Computed values

Formula & Symmetry & Method & Result \\
\hline
Sc3Ru3Ge2Si & P-62m & DFT-r2SCAN & (ρλ)_max (worst transport axis) 375 ×10⁻¹⁶ Ω m² \\
Ni5Si2P3 & Pbca, #61 & DFT-r2SCAN & (ρλ)_max (worst transport axis) 57.2 ×10⁻¹⁶ Ω m² \\
PuCeAs2 & P4/mmm, #123 & r2SCAN+rVV10 & (ρλ)_max (worst transport axis) 77.8 ×10⁻¹⁶ Ω m² \\
AlCuCe & P-62m, #189 & DFT-r2SCAN & (ρλ)_max (worst transport axis) 53.9 ×10⁻¹⁶ Ω m² \\
Ag5PTe6 & C2/m, #12 & r2SCAN+rVV10 & (ρλ)_max (worst transport axis) 19.2 ×10⁻¹⁶ Ω m² \\
Sc3La & Imm2, #44 & DFT-r2SCAN & (ρλ)_max (worst transport axis) 27.6 ×10⁻¹⁶ Ω m²; current spin polarization 17 % \\
TiErGe & P4/nmm, #129 & DFT-r2SCAN & (ρλ)_max (worst transport axis) 70.9 ×10⁻¹⁶ Ω m²; current spin polarization -12 % \\
Pd5MnSc2 & Pbam, #55 & DFT-r2SCAN & (ρλ)_max (worst transport axis) 34.1 ×10⁻¹⁶ Ω m²; current spin polarization 19 % \\
Ni2Zr2Hf & P4/mbm, #127 & DFT-r2SCAN & (ρλ)_max (worst transport axis) 24.6 ×10⁻¹⁶ Ω m² \\
IrRh8 & I4/mmm, #139 & DFT-r2SCAN & (ρλ)_max (worst transport axis) 4.43 ×10⁻¹⁶ Ω m² \\
Ni9V2Hf & P4/mmm, #123 & DFT-r2SCAN & (ρλ)_max (worst transport axis) 60.8 ×10⁻¹⁶ Ω m² \\
Mn8Si & Fmm2, #42 & DFT-r2SCAN & (ρλ)_max (worst transport axis) 16.1 ×10⁻¹⁶ Ω m²; current spin polarization 3 % \\
MgBa5 & P4/mmm, #123 & DFT-r2SCAN & (ρλ)_max (worst transport axis) 73.5 ×10⁻¹⁶ Ω m²; current spin polarization 6 % \\
Ga2InMg3Gd3 & P-62m, #189 & DFT-r2SCAN & (ρλ)_max (worst transport axis) 198 ×10⁻¹⁶ Ω m² \\
Mn3Sb2 & R-3m & DFT-r2SCAN & (ρλ)_max (worst transport axis) 52.4 ×10⁻¹⁶ Ω m² \\
AuPd5Ti6 & Cmmm, #65 & DFT-r2SCAN & (ρλ)_max (worst transport axis) 10.6 ×10⁻¹⁶ Ω m² \\
ZrSeI & Pmmn, #59 & r2SCAN+rVV10 & (ρλ)_max (worst transport axis) 982 ×10⁻¹⁶ Ω m² \\
Y3La4 & Immm, #71 & DFT-r2SCAN & (ρλ)_max (worst transport axis) 40.6 ×10⁻¹⁶ Ω m² \\
Hf2PdGe2 & C2/m & DFT-r2SCAN & (ρλ)_max (worst transport axis) 28.2 ×10⁻¹⁶ Ω m² \\
Nb2CoCaN4 & Cmcm, #63 & DFT-r2SCAN & (ρλ)_max (worst transport axis) 304 ×10⁻¹⁶ Ω m² \\
In3Ag2Ba3 & Cmcm, #63 & DFT-r2SCAN & (ρλ)_max (worst transport axis) 34.6 ×10⁻¹⁶ Ω m² \\
BiTi4Hf & C2/m, #12 & DFT-r2SCAN & (ρλ)_max (worst transport axis) 49.6 ×10⁻¹⁶ Ω m² \\
Rh3Zr2Y & P4/mmm, #123 & DFT-r2SCAN & (ρλ)_max (worst transport axis) 10.1 ×10⁻¹⁶ Ω m² \\
RhNiLaSi2 & P4/nmm, #129 & DFT-r2SCAN & (ρλ)_max (worst transport axis) 64.6 ×10⁻¹⁶ Ω m² \\
InPd4Ba2Ge3 & P-4m2, #115 & DFT-r2SCAN & (ρλ)_max (worst transport axis) 25.4 ×10⁻¹⁶ Ω m² \\
Al2RhZr6 & P-62m, #189 & DFT-r2SCAN & (ρλ)_max (worst transport axis) 22.8 ×10⁻¹⁶ Ω m² \\
YScPd6 & P4/mmm & DFT-r2SCAN & (ρλ)_max (worst transport axis) 15.2 ×10⁻¹⁶ Ω m² \\
AgCuIrMg3Y3 & P-6, #174 & DFT-r2SCAN & (ρλ)_max (worst transport axis) 24.6 ×10⁻¹⁶ Ω m² \\
RuY2 & I4/mcm, #140 & DFT-r2SCAN & (ρλ)_max (worst transport axis) 21.1 ×10⁻¹⁶ Ω m² \\
Y3IrAu2 & P4/mmm & DFT-r2SCAN & (ρλ)_max (worst transport axis) 15.7 ×10⁻¹⁶ Ω m² \\
GaPt3Fe & C2/c, #15 & DFT-r2SCAN & (ρλ)_max (worst transport axis) 18.5 ×10⁻¹⁶ Ω m²; current spin polarization 61 % \\
Bi2Hg & C2/c, #15 & r2SCAN+rVV10 & (ρλ)_max (worst transport axis) 11.5 ×10⁻¹⁶ Ω m² \\